DFT results

AlB2-type MnB₂ | vdW-DF-cx | formation energy per atom: -0.3 eV/atom [expt.: formation enthalpy -94.1 kJ/mol (hexagonal, 298.15 K)]
Tl₂Te (C2/c) | r²SCANh | calculated energy gap: 1.2 eV